amorphous In2O3, 14 O atoms (those within 4 Å of the defect) at an O vacancy holding one H (charge +1; as H on metal; the missing O was bonded to 4 In; nearest metals In at 2.3 Å, In at 2.4 Å, In at 2.5 Å, In at 2.6 Å and In at 3.5 Å)
functional: r2SCAN
remark: not checked against measurements; a learned potential made the glass; without the cell's charged background, about 0.2 eV higher per unit of positive charge
mean initial-state O 1s binding-energy shift (relative to the same atoms without the defect): 0.15 eV

a-Ga-Zn-O (cation ratio Ga:Zn = 1:5), 12 O atoms (those within 4 Å of the defect) at an O vacancy holding one H (charge +1; as H on metal; the missing O was bonded to 5 Zn; nearest metals Zn at 1.9 Å, Zn at 2.3 Å, Zn at 2.3 Å, Zn at 2.4 Å and Zn at 2.7 Å)
functional: r2SCAN
remark: not checked against measurements; a learned potential made the glass; without the cell's charged background, about 0.2 eV higher per unit of positive charge
mean initial-state O 1s binding-energy shift (relative to the same atoms without the defect): 0.03 eV

amorphous phase of In-Ga-Zn-O with 3:2:1 cation stoichiometry, 12 O atoms (those within 4 Å of the defect) at an O vacancy holding one H (charge +1; as H on metal; the missing O was bonded to 1 In, 1 Ga and 2 Zn; nearest metals In at 2.0 Å, Zn at 2.1 Å, Zn at 2.3 Å, Ga at 2.5 Å and In at 3.6 Å)
functional: r2SCAN
remark: not checked against measurements; a learned potential made the glass; includes a lasting rearrangement of the glass; without the cell's charged background, about 0.2 eV higher per unit of positive charge
mean initial-state O 1s binding-energy shift (relative to the same atoms without the defect): 0.10 eV

amorphous phase of In-Ga-Zn-O with 5:1:3 cation stoichiometry, 96 O atoms, quenched structure 5, no defects
functional: r2SCAN
remark: not checked against measurements; a learned potential made the glass
mean initial-state O 1s binding-energy shift (of the 8 bonded to 2 In and 1 Ga, relative to the mean of all): 0.01 eV
mean initial-state O 1s binding-energy shift (of the 3 bonded to 2 In, 1 Ga and 1 Zn, relative to the mean of all): 0.35 eV
mean initial-state O 1s binding-energy shift (of the 7 bonded to 2 In and 1 Zn, relative to the mean of all): -0.39 eV
mean initial-state O 1s binding-energy shift (of the 18 bonded to 2 In and 2 Zn, relative to the mean of all): -0.04 eV
mean initial-state O 1s binding-energy shift (of the 3 bonded to 3 In, relative to the mean of all): -0.22 eV
mean initial-state O 1s binding-energy shift (of the 17 bonded to 3 In and 1 Zn, relative to the mean of all): 0.09 eV

amorphous phase of In-Ga-Zn-O with 1:4:1 cation stoichiometry, 11 O atoms (those within 4 Å of the defect) at an O vacancy (charge +2; the missing O was bonded to 2 Ga and 1 Zn; nearest metals Ga at 2.3 Å, Zn at 2.4 Å, Ga at 2.6 Å, Ga at 3.5 Å and Ga at 3.6 Å)
functional: r2SCAN
remark: not checked against measurements; a learned potential made the glass; without the cell's charged background, about 0.2 eV higher per unit of positive charge
mean initial-state O 1s binding-energy shift (relative to the same atoms without the defect): 0.28 eV

amorphous phase of In-Ga-Zn-O with 3:1:2 cation stoichiometry, 18 O atoms (those within 4 Å of the defect) at an O vacancy holding two H (charge 0; as two H on metals; the missing O was bonded to 1 In and 2 Zn; nearest metals Zn at 2.0 Å, In at 2.0 Å, Zn at 2.3 Å, In at 3.2 Å and Ga at 3.5 Å)
functional: r2SCAN
remark: not checked against measurements; a learned potential made the glass
mean initial-state O 1s binding-energy shift (relative to the same atoms without the defect): 0.01 eV

a-In-Ga-O (cation ratio In:Ga = 1:1), 14 non-hydroxyl O atoms (those within 4 Å of the defect) at interstitial H (charge +1; as a hydroxyl; nearest metals Ga at 2.3 Å, Ga at 2.4 Å, Ga at 2.7 Å, Ga at 2.8 Å and In at 2.9 Å)
functional: r2SCAN
remark: not checked against measurements; a learned potential made the glass; without the cell's charged background, about 0.2 eV higher per unit of positive charge
mean initial-state O 1s binding-energy shift (relative to the same atoms without the defect): 0.18 eV

amorphous In-Ga-Zn oxide (In:Ga:Zn = 3:1:1), 18 O atoms (those within 4 Å of the defect) at an O vacancy holding two H (charge 0; as two H on metals; the missing O was bonded to 4 In; nearest metals In at 2.1 Å, In at 2.2 Å, In at 2.4 Å, In at 2.6 Å and In at 3.8 Å)
functional: r2SCAN
remark: not checked against measurements; a learned potential made the glass; the structure isn't a minimum in HSE06
mean initial-state O 1s binding-energy shift (relative to the same atoms without the defect): -0.01 eV

a-Ga-Zn-O (cation ratio Ga:Zn = 5:1), 12 O atoms (those within 4 Å of the defect) at an O vacancy holding one H (charge +1; as H on metal; the missing O was bonded to 3 Ga and 1 Zn; nearest metals Ga at 1.7 Å, Ga at 2.1 Å, Ga at 2.3 Å, Zn at 2.8 Å and Ga at 3.5 Å)
functional: r2SCAN
remark: not checked against measurements; a learned potential made the glass; without the cell's charged background, about 0.2 eV higher per unit of positive charge
mean initial-state O 1s binding-energy shift (relative to the same atoms without the defect): 0.33 eV

amorphous phase of In-Ga-Zn-O with 2:3:1 cation stoichiometry, 13 O atoms (those within 4 Å of the defect) at interstitial H (charge -1; as H on metal; nearest metals In at 1.9 Å, In at 1.9 Å, In at 2.8 Å, Ga at 3.0 Å and Ga at 3.1 Å)
functional: r2SCAN
remark: not checked against measurements; a learned potential made the glass; usually not the lowest form at this charge; includes a lasting rearrangement of the glass; without the cell's charged background, about 0.2 eV higher per unit of positive charge
mean initial-state O 1s binding-energy shift (relative to the same atoms without the defect): -0.17 eV

a-Ga-Zn-O (cation ratio Ga:Zn = 2:1), 12 O atoms (those within 4 Å of the defect) at an O vacancy (charge 0; the missing O was bonded to 3 Ga; nearest metals Ga at 1.4 Å, Ga at 2.2 Å, Ga at 2.8 Å, Zn at 3.3 Å and Ga at 3.3 Å)
functional: r2SCAN
remark: not checked against measurements; a learned potential made the glass
mean initial-state O 1s binding-energy shift (relative to the same atoms without the defect): 0.05 eV

amorphous In-Ga-Zn oxide (In:Ga:Zn = 4:2:3), 14 O atoms (those within 4 Å of the defect) at an O vacancy (charge 0; the missing O was bonded to 2 In and 2 Zn; nearest metals Zn at 1.8 Å, In at 1.9 Å, Zn at 2.1 Å, In at 2.4 Å and Ga at 3.4 Å)
functional: r2SCAN
remark: not checked against measurements; a learned potential made the glass
mean initial-state O 1s binding-energy shift (relative to the same atoms without the defect): 0.10 eV

a-Ga-Zn-O (cation ratio Ga:Zn = 1:2), 13 O atoms (those within 4 Å of the defect) at an O vacancy (charge +2; the missing O was bonded to 1 Ga and 3 Zn; nearest metals Zn at 2.3 Å, Zn at 2.8 Å, Zn at 3.3 Å, Zn at 3.3 Å and Zn at 3.6 Å)
functional: r2SCAN
remark: not checked against measurements; a learned potential made the glass; includes a lasting rearrangement of the glass; without the cell's charged background, about 0.2 eV higher per unit of positive charge
mean initial-state O 1s binding-energy shift (relative to the same atoms without the defect): 0.10 eV

amorphous phase of In-Ga-Zn-O with 2:1:2 cation stoichiometry, 19 O atoms (those within 4 Å of the defect) at an O vacancy with one H 3.2 Å away (charge -1; as H on metal; the missing O was bonded to 1 In, 1 Ga and 2 Zn; the metals nearest to the vacant site are Ga at 1.5 Å, In at 1.9 Å, Zn at 2.2 Å, In at 3.0 Å and In at 3.6 Å)
functional: r2SCAN
remark: not checked against measurements; a learned potential made the glass; metals trap two of the electrons, and in HSE06 such forms are almost never as stable as charge +1; without the cell's charged background, about 0.2 eV higher per unit of positive charge
mean initial-state O 1s binding-energy shift (relative to the same atoms without the defect): -0.12 eV

a-In-Zn-O (cation ratio In:Zn = 2:1), 13 O atoms (those within 4 Å of the defect) at an O vacancy holding one H (charge +1; as H on metal; the missing O was bonded to 2 In and 2 Zn; nearest metals Zn at 1.8 Å, Zn at 2.0 Å, In at 2.1 Å, In at 3.0 Å and In at 3.7 Å)
functional: r2SCAN
remark: not checked against measurements; a learned potential made the glass; includes a lasting rearrangement of the glass; without the cell's charged background, about 0.2 eV higher per unit of positive charge
mean initial-state O 1s binding-energy shift (relative to the same atoms without the defect): 0.14 eV

amorphous In-Ga oxide (In:Ga = 2:1), 19 O atoms (those within 4 Å of the defect) at an O vacancy with one H 4.3 Å away (charge -1; as H on metal; the missing O was bonded to 2 In and 1 Ga; the metals nearest to the vacant site are In at 1.8 Å, In at 2.0 Å, In at 2.2 Å, In at 2.3 Å and In at 3.8 Å)
functional: r2SCAN
remark: not checked against measurements; a learned potential made the glass; it may ionize in a larger cell; metals trap two of the electrons, and in HSE06 such forms are almost never as stable as charge +1; without the cell's charged background, about 0.2 eV higher per unit of positive charge
mean initial-state O 1s binding-energy shift (relative to the same atoms without the defect): -0.10 eV

amorphous phase of In-Ga-Zn-O with 4:1:1 cation stoichiometry, 16 O atoms (those within 4 Å of the defect) at an O vacancy holding one H (charge -1; as H on metal; the missing O was bonded to 4 In; nearest metals In at 1.9 Å, In at 1.9 Å, In at 2.2 Å, In at 2.7 Å and In at 3.9 Å)
functional: r2SCAN
remark: not checked against measurements; a learned potential made the glass; it may ionize in a larger cell; metals trap two of the electrons, and in HSE06 such forms are almost never as stable as charge +1; without the cell's charged background, about 0.2 eV higher per unit of positive charge
mean initial-state O 1s binding-energy shift (relative to the same atoms without the defect): -0.10 eV

amorphous In-Zn oxide (In:Zn = 5:1), 11 non-hydroxyl O atoms (those within 4 Å of the defect) at interstitial H (charge +1; as a hydroxyl; nearest metals In at 2.6 Å, In at 2.6 Å, In at 2.6 Å, In at 2.8 Å and In at 3.4 Å)
functional: r2SCAN
remark: not checked against measurements; a learned potential made the glass; without the cell's charged background, about 0.2 eV higher per unit of positive charge
mean initial-state O 1s binding-energy shift (relative to the same atoms without the defect): 0.11 eV

amorphous phase of In-Ga-Zn-O with 1:2:1 cation stoichiometry, 14 O atoms (those within 4 Å of the defect) at an O vacancy holding one H (charge -1; as H on metal; the missing O was bonded to 1 In, 1 Ga and 1 Zn; nearest metals In at 1.6 Å, Zn at 1.9 Å, Ga at 2.1 Å, Ga at 3.1 Å and Ga at 3.3 Å)
functional: r2SCAN
remark: not checked against measurements; a learned potential made the glass; it may ionize in a larger cell; metals trap two of the electrons, and in HSE06 such forms are almost never as stable as charge +1; includes a lasting rearrangement of the glass; without the cell's charged background, about 0.2 eV higher per unit of positive charge
mean initial-state O 1s binding-energy shift (relative to the same atoms without the defect): -0.08 eV

amorphous In-Ga-Zn oxide (In:Ga:Zn = 1:1:2), 11 O atoms (those within 4 Å of the defect) at an O vacancy (charge +2; the missing O was bonded to 1 Ga and 3 Zn; nearest metals Zn at 2.2 Å, Zn at 2.3 Å, Zn at 2.3 Å, Ga at 2.7 Å and Zn at 3.2 Å)
functional: r2SCAN
remark: not checked against measurements; a learned potential made the glass; without the cell's charged background, about 0.2 eV higher per unit of positive charge
mean initial-state O 1s binding-energy shift (relative to the same atoms without the defect): 0.39 eV

amorphous In-Ga-Zn oxide (In:Ga:Zn = 2:1:1), 19 O atoms (those within 4 Å of the defect) at an O vacancy with one H 3.4 Å away (charge -1; as H on metal; the missing O was bonded to 3 In and 1 Zn; the metals nearest to the vacant site are Ga at 1.6 Å, In at 1.7 Å, In at 2.4 Å, Zn at 3.0 Å and In at 3.6 Å)
functional: r2SCAN
remark: not checked against measurements; a learned potential made the glass; metals trap two of the electrons, and in HSE06 such forms are almost never as stable as charge +1; without the cell's charged background, about 0.2 eV higher per unit of positive charge
mean initial-state O 1s binding-energy shift (relative to the same atoms without the defect): -0.05 eV

InGaZnO4 (amorphous, low density, 5.53 g/cm³), 16 non-hydroxyl O atoms (those within 4 Å of the defect) at two interstitial H from a split H2 (charge 0; as one H on metal and a hydroxyl; the metals nearest to either H are Zn at 1.6 Å, Ga at 2.4 Å, Zn at 2.5 Å, Ga at 2.6 Å and Zn at 2.7 Å)
functional: r2SCAN
remark: not checked against measurements; a learned potential made the glass
mean initial-state O 1s binding-energy shift (relative to the same atoms without the defect): -0.03 eV

a-In-Ga-O (cation ratio In:Ga = 1:5), 16 O atoms (those within 4 Å of the defect) at an O vacancy holding one H (charge -1; as H on metal; the missing O was bonded to 1 In and 2 Ga; nearest metals Ga at 1.6 Å, In at 1.7 Å, Ga at 2.2 Å, Ga at 3.3 Å and In at 3.4 Å)
functional: r2SCAN
remark: not checked against measurements; a learned potential made the glass; metals trap two of the electrons, and in HSE06 such forms are almost never as stable as charge +1; includes a lasting rearrangement of the glass; without the cell's charged background, about 0.2 eV higher per unit of positive charge
mean initial-state O 1s binding-energy shift (relative to the same atoms without the defect): -0.06 eV

a-In-Ga-O (cation ratio In:Ga = 3:1), 13 O atoms (those within 4 Å of the defect) at an O vacancy holding one H (charge +1; as H on metal; the missing O was bonded to 3 In and 1 Ga; nearest metals Ga at 1.8 Å, In at 2.2 Å, In at 2.3 Å, In at 2.8 Å and Ga at 3.4 Å)
functional: r2SCAN
remark: not checked against measurements; a learned potential made the glass; without the cell's charged background, about 0.2 eV higher per unit of positive charge
mean initial-state O 1s binding-energy shift (relative to the same atoms without the defect): 0.13 eV

a-In-Zn-O (cation ratio In:Zn = 1:1), 10 O atoms (those within 4 Å of the defect) at interstitial H (charge -1; as H on metal; nearest metals Zn at 1.6 Å, In at 1.9 Å, Zn at 2.2 Å, In at 3.2 Å and In at 3.2 Å)
functional: r2SCAN
remark: not checked against measurements; a learned potential made the glass; usually not the lowest form at this charge; without the cell's charged background, about 0.2 eV higher per unit of positive charge
mean initial-state O 1s binding-energy shift (relative to the same atoms without the defect): -0.19 eV

a-Ga-Zn-O (cation ratio Ga:Zn = 1:1), 12 O atoms (those within 4 Å of the defect) at an O vacancy (charge +2; the missing O was bonded to 2 Ga and 1 Zn; nearest metals Zn at 1.6 Å, Ga at 2.2 Å, Ga at 2.6 Å, Zn at 3.2 Å and Ga at 3.3 Å)
functional: r2SCAN
remark: not checked against measurements; a learned potential made the glass; includes a lasting rearrangement of the glass; without the cell's charged background, about 0.2 eV higher per unit of positive charge
mean initial-state O 1s binding-energy shift (relative to the same atoms without the defect): 0.17 eV

HfO2/SiO2/Si0.5Ge0.5(001) (channel strained to Si), model's 7 O atoms bonded to four Hf in the amorphous HfO2 in a stack
functional: PBEsol on HSE06 geometries
remark: atoms' shifts narrowly missed their lab check; one small model of the interface; the alloy is an ordered stand-in; includes this model's interface dipole
mean initial-state O 1s binding-energy shift (relative to the mean line inside the amorphous SiO2 on the channel's upper face): 0.11 eV
lowest initial-state O 1s binding-energy shift (relative to the mean line inside the amorphous SiO2 on the channel's upper face): -0.25 eV
highest initial-state O 1s binding-energy shift (relative to the mean line inside the amorphous SiO2 on the channel's upper face): 0.57 eV

a-In-Zn-O (cation ratio In:Zn = 1:5), 12 O atoms (those within 4 Å of the defect) at an O vacancy holding one H (charge +1; as H on metal; the missing O was bonded to 4 Zn; nearest metals Zn at 1.9 Å, Zn at 1.9 Å, Zn at 2.1 Å, Zn at 2.6 Å and Zn at 3.2 Å)
functional: r2SCAN
remark: not checked against measurements; a learned potential made the glass; without the cell's charged background, about 0.2 eV higher per unit of positive charge
mean initial-state O 1s binding-energy shift (relative to the same atoms without the defect): 0.15 eV